Calculated properties

[r2SCAN on r2SCAN+rVV10 geometries] AlN in the amorphous state, one Ne atom, at one cell's lowest site, centred 2.26 Å from the nearest atom of the undisturbed glass, closest contact Ne to N 2.39 Å (remark: not checked against measurements; a learned potential made the glass): insertion energy (from the gas phase, negative when bound) = 1.17 eV
[HSE06+D3(BJ)//r2SCAN+rVV10] single Al adatom on monolayer WS₂, unreacted with the surface (remark: the same calculation in r2SCAN+rVV10 missed its lab check; the program warned about an electronic state): E_bind vs. free atom (> 0 if bound) = 1.19 eV
[transition-state theory on rev-vdW-DF2//r2SCAN+rVV10] otherwise clean Si(001)-2×1 with one C atom at the nearest like top-layer site not bonded to the site, reaction SiH2Cl* → SiHCl* + H* (decomposition of an adsorbed fragment; the group's H moves to a surface Si atom that is three or more bonds from its site, and its Si atom bonds to a surface C atom that is two bonds from its site) at the two atoms of one dimer (Si-SiH2Cl and Si-Cl), 2.36 nm² cell (remark: r2SCAN+rVV10 missed its lab check on barriers; a lower path may exist; the reference surface relaxed to a lower form): base-10 logarithm of the barrier-crossing rate constant in s⁻¹ at 400 °C = 2.6, base-10 logarithm of the barrier-crossing rate constant in s⁻¹ at 600 °C = 4.9, base-10 logarithm of the barrier-crossing rate constant in s⁻¹ at 800 °C = 6.4, base-10 logarithm of the barrier-crossing rate constant in s⁻¹ at 1000 °C = 7.4
[scalar-relativistic MP2] pair of neutral Fe and Ir atoms in vacuum, lowest electronic state found, classical scattering by the repulsive part of the potential, by centre-of-mass energy (remark: not checked against measurements; far from CCSD(T), as second order isn't enough): diffusion cross-section Q⁽¹⁾ at E = 100 eV = 3.97 Å²
[scalar-relativistic r2SCAN] pair of neutral Be and Ba atoms in vacuum, lowest electronic state found: highest occupied molecular orbital energy at a separation of 0.125 Å = -1.67 eV, highest occupied molecular orbital energy at a separation of 0.15 Å = -2.56 eV, highest occupied molecular orbital energy at a separation of 0.2 Å = -1.21 eV, highest occupied molecular orbital energy at a separation of 0.25 Å = -1.45 eV, highest occupied molecular orbital energy at a separation of 0.3 Å = -2.65 eV, highest occupied molecular orbital energy at a separation of 0.35 Å = -2.42 eV
[transition-state theory on r2SCAN+rVV10 (no better than guessing on published processes)] clean copper (111) versus OH-terminated amorphous SiO₂ (4.1 OH/nm²), initial uptake of (cyclopentadienyl)trimethoxohafnium after the inhibitor bis(dimethylamino)dimethylsilane (100 Pa; a full layer wherever it stays), precursor at 10 Pa (remark: this method missed its lab check on sticking probabilities; first steps on ideal surfaces, not a film's selectivity; one patch of a glass that a learned potential made; the limits are for a further step that takes 1 s or no time; the slab has a lower form; this approach missed its lab check on selectivity; uptake on SiO2 is rough): lower bound on the base-10 logarithm of the uptake rate on Cu(111) relative to SiO₂ at 150 °C = 7.2, lower bound on the base-10 logarithm of the uptake rate on Cu(111) relative to SiO₂ at 250 °C = 3.9, lower bound on the base-10 logarithm of the uptake rate on Cu(111) relative to SiO₂ at 350 °C = 2.7, upper limit of log10 of the uptake rate on Cu(111) over that on SiO₂ at 150 °C = 8.7, upper limit of log10 of the uptake rate on Cu(111) over that on SiO₂ at 250 °C = 7.8, upper limit of log10 of the uptake rate on Cu(111) over that on SiO₂ at 350 °C = 6.9
[r2SCAN molecular dynamics] fluorinated α-Al2O3(0001), with 5.1 terminal F and 5.1 bridging F per nm², recoil ejection of AlF from the surface, kick along the outward normal to the group AlF as a whole, which has 2 Al-O and 1 Al-F bonds to the surface and whose Al lies 1.61 Å below the highest atom, 1.37 nm² cell at 0 K, one trajectory after a recoil of 14.15 eV: outward normal displacement Δz of AlF at 7.04 fs = 0.530 Å, outward normal displacement Δz of AlF at 14.48 fs = 1.02 Å, outward normal displacement Δz of AlF at 23.37 fs = 1.50 Å, outward normal displacement Δz of AlF at 37.62 fs = 2.07 Å, outward normal displacement Δz of AlF at 50.63 fs = 2.51 Å, outward normal displacement Δz of AlF at 66.79 fs = 3.01 Å
[ωB97X-D3(BJ)] gaseous FeO⁺, sextet, cation of: iron monoxide: Fe–O distance = 1.623 Å
[r2SCAN ΔSCF on r2SCAN+rVV10 geometries] bare, unpassivated (110) RuAl, O atom (in CO; bonded to C) of reacted Co(CO)3(NO) (split into C2CoNO3 (on Al and Ru) and CO (on Ru)), coverage 1.00 per nm² (remark: its lab check passed, but had no case like this; other products may be lower): O 1s core-level binding energy (CLBE, Fermi-level reference, aligned to one measured peak) = 531.69 eV
[HSE] ZrSiO4 (I41/amd), H on O's site (remark: the carriers may be the host's own; the host's gap may be too narrow; this method missed its lab check): (+/-) charge transition level above the VBM = 5.42 eV, (+/-) charge transition level below the CBM = 1.03 eV
[ωB97M-V without VV10//ωB97X-D3(BJ)] gaseous SiF3(NHMe), name: trifluoro(methylamino)silane: permanent dipole moment (PDM) = 2.99 D
[ωB97X-D3(BJ)] the gas-phase ligand exchange SiH2Cl2 + AlI3 → SiH2ClI + AlClI2: 298 K reaction entropy at 1 bar = 18.6 J/(mol K), ΔZPE of reaction = -0.6 kJ mol⁻¹
[transition-state theory on rev-vdW-DF2//r2SCAN+rVV10 (no better than guessing on published processes)] clean molybdenum (110) versus OH-terminated amorphous TiO₂ (4.1 OH/nm²), initial uptake of MoOF4 with no inhibitor, precursor at 10 Pa (remark: this method missed its lab check on sticking probabilities; first steps on ideal surfaces, not a film's selectivity; one patch of a glass that a learned potential made; this approach missed its lab check on selectivity; uptake on Mo(110) may be too high): log10 uptake rate on Mo(110) minus log10 uptake rate on TiO₂ at 250 °C = 0.5, log10 uptake rate on Mo(110) minus log10 uptake rate on TiO₂ at 400 °C = 1.5, log10 uptake rate on Mo(110) minus log10 uptake rate on TiO₂ at 550 °C = 2.1
[harmonic transition-state theory on rev-vdW-DF2] the reaction H2* + Cl* → HCl* + H* on Al-terminated γ-TiAl(110) (remark: this method missed its lab check on barriers; a lower path, on which other bonds change too, may exist): log10(k_f/s⁻¹) at 200 °C, per site at unit coverages = -4.6, log10(k_f/s⁻¹) at 300 °C, per site at unit coverages = -1.9, log10(k_f/s⁻¹) at 400 °C, per site at unit coverages = -0.1, log10 k_b (s⁻¹ per site, unit coverages) at 300 °C = 5.0
[r2SCAN ΔSCF on r2SCAN+rVV10 geometries] clean Cu(111), O atom (bonded to H and C) of intact adsorbed HCOOH, coverage 1.14 per nm²: O 1s core-level binding energy (CLBE, Fermi-level reference, aligned to one measured peak) = 533.61 eV
[ωB97X-D3(BJ)] H + InCl₃ → HCl + InCl₂ (abstraction, gas phase): ΔS‡ (298 K, 1 bar, doublet path, vs. separated reactants) = -84.7 J/(mol K), ΔE_ZPE (doublet TS minus separated reactants) = 9.1 kJ mol⁻¹